First-principles data

According to DFT-HSE06, YCuZn5 [P4/mmm, tetragonal] has a bulk modulus of 69 GPa.
At the DFT-PBEsol level, CaVPt2Sn [I-4m2, tetragonal] shows a bulk modulus of 127 GPa.
At the PET-OMat-S (machine-learned potential) level, Sc3RhGa2 [P4/mmm, tetragonal] (remark: doubtful: it relaxed to a cell whose proportions differ from the given one's by over 8%) shows a bulk modulus of 91 GPa.
According to DFT-PBEsol, LaCo2Ga5 [Immm, orthorhombic] has a bulk modulus of 101 GPa.
At the DFT-PBEsol level, Sr4SeTeS2 [Cmmm, orthorhombic] shows a bulk modulus of 45 GPa.
According to PET-MAD-S 1.6 (machine-learned potential), TaCu5 [P-62m] has a bulk modulus of 156 GPa.
According to DFT-PBEsol, CsRbK2O4 [C2, monoclinic] has a bulk modulus of 30 GPa.
At the DFT-r2SCAN level, HfPdNiGa [F-43m, cubic] shows a bulk modulus of 175 GPa.
At the PET-OMAD-S (machine-learned potential) level, Au3Cd2 [I4/mmm, tetragonal] (remark: doubtful: it relaxed to a cell whose proportions differ from the given one's by over 8%) shows a bulk modulus of 119 GPa.
According to PET-OMAD-S (machine-learned potential), GaB2NSb2 [P3m1, trigonal] has a bulk modulus of 101 GPa.
At the DFT-PBEsol level, NbV2B6 [P6/mmm, hexagonal] shows a bulk modulus of 298 GPa.
At the DFT-PBEsol level, PdAuIn [Imma, orthorhombic] shows a bulk modulus of 112 GPa.
At the DFT-PBEsol level, LaAl2SiSn [P3m1, trigonal] shows a bulk modulus of 67 GPa.
According to DFT-PBEsol, Ti4C [I41/amd, tetragonal] has a bulk modulus of 155 GPa.
At the SevenNet-l3i5 (machine-learned potential) level, Ca2Sc2Si2O [I4/mmm, tetragonal] shows a bulk modulus of 71 GPa.
According to DFT-PBEsol, La2In2SiGe3 [P3m1, trigonal] has a bulk modulus of 67 GPa.
At the MACE-MPA-0 (machine-learned potential) level, Nb2Fe3Sn2 [R3m, rhombohedral] shows a bulk modulus of 196 GPa.
At the DFT-PBEsol level, MgHg2S3 [Imm2] shows a bulk modulus of 59 GPa.
At the PBEsol+SOC level, MgPtSn [F-43m] shows a bulk modulus of 102 GPa.
According to DFT-HSE06, SrCa2Al [P4/mmm, tetragonal] has a bulk modulus of 21 GPa.
At the PET-MAD-S 1.6 (machine-learned potential) level, CaMgAu2In2 [P-3m1, trigonal] shows a bulk modulus of 61 GPa.
At the DFT-HSE06 level, CaCdGe [P4/nmm] shows a bulk modulus of 51 GPa.
According to PET-OMat-S (machine-learned potential), NbMnRuIr [F-43m, cubic] has a bulk modulus of 237 GPa.
According to DFT-PBEsol, CaPb4Se3S2 [Cm, monoclinic] has a bulk modulus of 56 GPa.
According to EAM (force field), Ag2Cu3 [R-3m, rhombohedral] has a bulk modulus of 112 GPa.
At the DFT-PBEsol level, strontium disilicide [R-3m, rhombohedral] shows a bulk modulus of 61 GPa. Experiment gives SrSi2 (SrSi2 type, P4332) a bulk modulus of 50.3 GPa.
At the DFT-PBEsol level, CuAu2In [P4/mmm] shows a bulk modulus of 138 GPa.
According to PET-OMat-S (machine-learned potential), Sc2In2Al3N7 [R3m, rhombohedral] has a bulk modulus of 197 GPa.
At the WC level, lithium metastannate [Cmmm, orthorhombic] shows a bulk modulus of 110 GPa.
According to DFT-r2SCAN, calcium magnesium silicide [P4/nmm, tetragonal] has a bulk modulus of 52 GPa.
At the WC level, CsRbH2I4 [I422, tetragonal] shows a bulk modulus of 9 GPa.
At the PET-OMat-S (machine-learned potential) level, Y3SeP2 [Immm] shows a bulk modulus of 82 GPa.